First-principles data

calcium silicide (CaSi$_{2}$) (space group P4$_{3}$32, #212) was studied in HSE06, where its formation energy equals -0.32 eV per atom. Experiment gives CaSi2 (C12, R-3m) a formation enthalpy of -151 kJ/mol (298 K).

Within SCAN, TiCoAl5 (space group P4/mmm) is found to have a formation energy of -0.45 eV per atom.

Within r2SCAN, TaZr$_{3}$Ga$_{2}$ intermetallic (space group Fmm2, #42) is found to have a formation energy of -0.47 eV per atom.

Na3AlAsP (space group C2/m) was studied in r2SCAN, where its formation energy equals -0.66 eV per atom.